[PBE] monoclinic La₂Ti₂SiO₉ [C2/m, No. 12], neutral O monovacancy (site 7 of 7), supercell size: 28 atoms, reference: pure elements (remark: doubtful: it includes the strain energy of another functional's geometry): formation energy = 5.61 eV